First-principles data

crystal  case  method  remark  result
vacant N site at the (10-10)-oriented 180° domain wall in w-AlN  inversion domain boundary of zigzag IDB* type, charge state +1, wall area per defect 93 Å², wall advancing as a flat plane  LDA on r2SCAN+rVV10 geometries  not checked against measurements  DW migration barrier, defect-free, same wall area 2.976 eV
an N dangling bond (backed by two Si and one Al) near the interface of Si3N4 on the polar faces of Al0.25Ga0.75N  1.2 Å into the amorphous Si3N4 from interface 1, the metal face, (0001), of Al0.25Ga0.75N against Si3N4, total charge 0, reaction: N• + H2 → N-H + H  DFT-HSE06  one path at one site in one model; the released atom ends up bonded, not free; an end point may not be fully relaxed; more than one step, with one saddle converged; the path dips below its end; not checked against measurements  E$_{TS}$ − E$_{FS}$ 0.71 eV
the reaction Si(CH3)3(N(C(CH3)(NCH(CH3)2))(CH(CH3)2))* → iPr-amd* + Si(CH3)3* on Co(0001)  iPr-amd: N,N'-diisopropylacetamidinate  harmonic transition-state theory on rev-vdW-DF2  this method missed its lab check on barriers  log₁₀ of the forward rate constant k$_{f}$ (s⁻¹) at 200 °C -3.9; log₁₀ of the forward rate constant k$_{f}$ (s⁻¹) at 300 °C -1.4; log₁₀ of the forward rate constant k$_{f}$ (s⁻¹) at 400 °C 0.4; base-10 logarithm of the per-site reverse rate constant in s⁻¹ at 300 °C and unit coverages -11.3; base-10 logarithm of the reactive sticking coefficient at 300 °C -11.5
adsorbed SiH$_{2}$Br$_{2}$ on alpha-cristobalite SiO$_{2}$(101), 4.9 single SiOH/nm²  undissociated, 0.61 molecules/nm²  r2SCAN+rVV10  -  surface deformation energy 0.06 eV; adsorbate deformation energy 0.01 eV; interaction energy between the deformed adsorbate and the deformed surface -0.53 eV; dispersion component of the adsorption energy from the nonlocal correlation functional -0.26 eV; zero-point energy change upon adsorption (ΔZPE) 0.01 eV; highest harmonic vibrational frequency of the adsorbate 2293 cm⁻¹
bare monoclinic HfO2(-111)  F atom (bonded to Hf of the surface; accepting an H bond from O) of reacted HF (split into F (on Hf) and H (on O)), coverage 0.76 per nm²  r2SCAN ΔSCF on r2SCAN+rVV10 geometries  its lab check passed, but had no case like this; other products may be lower  F 1s binding energy (referenced to the vacuum level of the adsorbate-free surface, calibrated to one measured line) 689.18 eV
interstitial-type O defect near the boundary of non-crystalline HfO$_{2}$ on non-crystalline InGaZn$_{4}$O$_{7}$  3.3 Å into the amorphous InGaZn4O7 from interface 1, bonded to 1 O + 2 Zn at charge 0, bonded to 1 Hf + 3 Zn at charge -2  DFT-HSE06  one site in one model; the defect moves or rebonds away from this site; its depth differs with its charge; this method missed its lab check  isotropic HFCC (17O) of the atom with the largest spin population, charge state -1 -47.0 MHz
the reaction Si2* → 2 Si* on Si-terminated NiSi2(111)  -  harmonic transition-state theory on r2SCAN+rVV10//rev-vdW-DF2  the same calculation in rev-vdW-DF2 missed its lab check on barriers  base-10 logarithm of the per-site reverse rate constant in s⁻¹ at 300 °C and unit coverages 4.9
clean CoSi$_{2}$(111) surface with Si–Co–Si trilayer termination  surface Si atom (bonded to 3 Co and 2 Si, and to C of the adsorbate; 1.4 Å below the adsorbate-free surface's top heavy atom) beside reacted CF (split into C (on Si) and F (on Si)), areal coverage of 0.91 per square nanometer  r2SCAN on r2SCAN+rVV10 geometries  other products may be lower  Bader effective charge of silicon in the ground state 0.97 e; net Bader charge of the core-ionized silicon atom, core-hole charge included -0.10 e
amorphous Ga-Zn oxide (Ga:Zn = 1:2)  O atom (bonded to 1 Ga and 3 Zn; 2.85 Å from the defect) (the higher in coupling of 2 such) at an O vacancy holding two H (charge +2; as one H on metal and a hydroxyl; the missing O was bonded to 2 Ga and 1 Zn; nearest metals Ga at 1.8 Å, Ga at 1.9 Å, Zn at 2.3 Å, Zn at 2.7 Å and Zn at 3.6 Å)  DFT-r2SCAN  such values missed their lab check; a learned potential made the glass  ¹⁷O NMR quadrupolar coupling parameter C_Q 3.72 MHz; EFG asymmetry parameter η 0.17
surface reaction SiH$_{2}$CH$_{3}$_ads → SiHCH$_{3}$_ads + H_ads on single-crystal Ni(111)  -  harmonic transition-state theory on rev-vdW-DF2  this method missed its lab check on barriers  log₁₀ of the forward rate constant k$_{f}$ (s⁻¹) at 200 °C 13.0; log₁₀ of the forward rate constant k$_{f}$ (s⁻¹) at 300 °C 13.1; log₁₀ of the forward rate constant k$_{f}$ (s⁻¹) at 400 °C 13.1; base-10 logarithm of the per-site reverse rate constant in s⁻¹ at 300 °C and unit coverages 10.3
one Ru atom adsorbed on free-standing monolayer h-BN with a six-atom (one-ring) hole whose 6 rim atoms are each capped by one H  -  HSE06+rVV10 on r2SCAN+rVV10 geometries  not checked against measurements; a lower site may be missing; the atom pulls one of the sheet's from its place; a trap on the path costs more to leave; leaving the opening costs more  through-sheet diffusion barrier from where the atom lands 0.43 eV
gaseous GeMe4  name: tetramethylgermane  ωB97M-V//ωB97X-D3(BJ)  not checked against measurements  first vertical ionization energy 10.07 eV; adiabatic ionization energy (AIE) 8.99 eV